DFT results

Compound  Symmetry  System  Theory  Remark  Result
MgCa<sub>3</sub>Sr<sub>4</sub>(100) surface  P4/mmm, no. 123  outermost layer Ca (out of Ca<sub>3</sub>Mg), subsurface 4 Sr  DFT-r2SCAN  -  work function 2.74 eV
orthorhombic Ag2SO4  Fddd  Ag vacancy, in the growth that favours it most  r2SCAN with HSE06 band edges  further charges may be stable  formation energy with Fermi level at valence band top (charge 0) 0.26 eV; formation energy with Fermi level at valence band top (charge -1) 1.38 eV
magnesium monoxide  Fm-3m, no. 225  N dopant on an O site  PBE0  -  transition level above valence band (+3/+1) 0.66 eV; transition level above valence band (+1/0) 1.45 eV; transition level above valence band (0/-1) 2.84 eV
NiPd2Zn3  P4/mmm  (100) surface, ending in half a plane of Zn over NiPd2  DFT-r2SCAN  -  work function 4.27 eV
IrBa<sub>2</sub>O<sub>5</sub>(001) surface  Pnma, no. 62  outermost layer Ba, subsurface O  DFT-r2SCAN  -  outer atoms move out from slab middle (Ba) -0.16 Å
niobium oxydibromide  C2, no. 5  -  r2SCAN+rVV10  -  exfoliation energy 14.9 meV/Å²; exfoliation energy 51 meV/atom; layer ionisation energy 5.97 eV; layer electron affinity 4.85 eV
α-Ga<sub>4</sub>GeO<sub>8</sub>  -  N dopant on an O site, 4i site at (0.11, 0, 0.7)  DFT-HSE06  -  transition level above valence band (+1/0) 0.83 eV; transition level below conduction band (+1/0) 3.43 eV; transition level above valence band (0/-1) 2.65 eV; transition level below conduction band (0/-1) 1.62 eV
Sb<sub>4</sub>P<sub>6</sub>Se<sub>18</sub>  P2<sub>1</sub>/c, no. 14  O dopant on a Se site, Wyckoff 4e, x = 0.43, y = 0.14, z = 0.38  r2SCAN+rVV10 with HSE06 band edges  further charges may be stable  unpaired electrons (charge +1) 1; unpaired electrons (charge 0) 0.00; unpaired electrons (charge -2) 0.00
antimony thiophosphate  P-1, no. 2  Mg dopant on a Sb site, 2i site at (0.14, 0.98, 0.34), under the growth conditions most favorable for the defect  r2SCAN+rVV10 with HSE06 band edges  further charges may be stable  formation energy with Fermi level at valence band top (charge +1) 0.64 eV; formation energy with Fermi level at valence band top (charge -1) 1.74 eV
InHo<sub>2</sub>(11-20) surface  P6<sub>3</sub>/mmc, no. 194  outermost layer InHo2, subsurface InHo2  DFT-r2SCAN  -  tensile surface stress averaged over directions 1.4 N/m
Sr2TaN3  C2/c  La on Sr's site, site 8f at 0.23 0.12 0.42, in the growth that favours it most  r2SCAN with HSE06 band edges  -  formation energy with Fermi level in mid gap -0.60 eV
La3AsO3  C2/m  (10-2) surface, ending in LaO3 over La, from the bulk band edges  DFT-HSE06  -  ionization potential 2.87 eV
TbPS4  I41/acd  (213) surface, ending in S (out of PS) over 2 S (out of Tb2S2), S, 2 S, 2 Tb (out of Tb2S2), P (out of PS) and P3S3  DFT-r2SCAN  -  surface energy 0.29 J/m2
In<sub>6</sub>Se<sub>7</sub>  P2<sub>1</sub>/m, no. 11  Br dopant on a Se site, Wyckoff 2e, x = 0.83, y = 0.25, z = 0.97  DFT-HSE06  further charges may be stable  transition level above valence band (+1/0) 0.31 eV; transition level below conduction band (+1/0) 0.00 eV
AlIrTiMg(100) surface  F-43m, no. 216  outermost layer half a layer of TiAl, subsurface MgIr  DFT-r2SCAN  -  surface energy 1.96 J/m2
Rh<sub>0.746</sub>Pd<sub>0.254</sub>  Fm-3m, no. 225  statistically disordered mixed crystal  DFT-r2SCAN  -  formation energy 0.06 eV/atom